DFT results

Q: What does DFT-PBEsol give for Cu<sub>3</sub>Ge<sub>2</sub>SiY<sub>3</sub> (space group P-62m)?
A: The density of states N(E) averaged over approximately E<sub>F</sub> ± 0.2 eV is 0.146 states/eV per atom, the polycrystalline shear modulus in the Voigt-Reuss-Hill approximation is 61.82 GPa, the Hill-averaged Young's modulus is 154.4 GPa, the C<sub>11</sub> is 158.9 GPa, the C<sub>12</sub> is 65.71 GPa and the C<sub>13</sub> is 71.12 GPa.